Simulation summary

Q: What does HSE06 hybrid DFT give for Mn5Ga2Sn [I-4m2] (remark: not the ground state)?
A: The density of electronic states g(E) within roughly 0.4 eV on either side of the Fermi level is 0.408 states/eV per atom and the highest spin moment of any atom is 4.467 μB.

Q: What does r2SCAN meta-GGA give for FePd5Sb [P4/mmm] (-0.75% uniaxial strain along [110])?
A: The density of electronic states g(E) within roughly 0.4 eV on either side of the Fermi level is 0.389 states/eV per atom and the highest spin moment of any atom is 3.569 μB.

Q: What does r2SCAN meta-GGA give for NpNi2Si2 [I4/mmm] (+1.5% biaxial strain in the (110) plane)?
A: The density of electronic states g(E) within roughly 0.4 eV on either side of the Fermi level is 0.916 states/eV per atom and the spin polarization around the Fermi energy is -5.24 %.

Task: estimate the r2SCAN meta-GGA result for Zr3InN2 [P63/mmc].
Answer: density of electronic states g(E) within roughly 0.4 eV on either side of the Fermi level 0.463 states/eV per atom

Task: estimate the DFT (PBEsol) result for La5Nb2O12 [C2/m] (+1.5% uniaxial strain along [100]).
Answer: density of electronic states g(E) within roughly 0.4 eV on either side of the Fermi level 0.103 states/eV per atom, total energy per atom referenced to zero strain 1.717 meV per atom and uniaxial normal stress (compression negative) 2.483 GPa

Task: estimate the SOGGA result for Ta3WB4 [Cm] (Imm2 order).
Answer: density of electronic states g(E) within roughly 0.4 eV on either side of the Fermi level 0.280 states/eV per atom

Q: What does BEEF-vdW give for Mn3CuPtNi7 [Pmmm]?
A: The density of electronic states g(E) within roughly 0.4 eV on either side of the Fermi level is 0.975 states/eV per atom, the spin polarization around the Fermi energy is -9.27 % and the highest spin moment of any atom is 3.534 μB.

Task: estimate the r2SCAN meta-GGA result for Ti4InAs3 [P63/mmc].
Answer: density of electronic states g(E) within roughly 0.4 eV on either side of the Fermi level 0.647 states/eV per atom

Q: What does optPBE-vdW give for Ti5Mo3C2N2 [C2] (+4.5% shear strain between [100] and [010])?
A: The density of electronic states g(E) within roughly 0.4 eV on either side of the Fermi level is 0.662 states/eV per atom, the total energy per atom referenced to zero strain is 6.951 meV per atom and the shear component of the stress tensor is 3.985 GPa.

Q: What does DFT-LDA give for W2Re2S5Te3 [P3m1]?
A: The density of electronic states g(E) within roughly 0.4 eV on either side of the Fermi level is 0.354 states/eV per atom.

Q: What does DFT-LDA give for triiron boride (Fe3B) [I-42m]?
A: The density of electronic states g(E) within roughly 0.4 eV on either side of the Fermi level is 1.132 states/eV per atom, the spin polarization around the Fermi energy is 5.59 % and the highest spin moment of any atom is 1.585 μB.

Task: estimate the r2SCAN meta-GGA result for TiAu4Zn3 [P4/mmm].
Answer: density of electronic states g(E) within roughly 0.4 eV on either side of the Fermi level 0.451 states/eV per atom